Simulation summary

According to DFT-PBEsol, SnSi₅C₆ (P3m1) has a formation enthalpy of -0.01 eV atom⁻¹.